[RPA@PBEsol] AlCoRhNi in No. 47 (remark: doubtful: it includes the strain energy of another functional's geometry): energy relative to the composition-weighted average of AlCo2Ni and AlRh2Ni in their P4/mmm forms = 9.514 meV/atom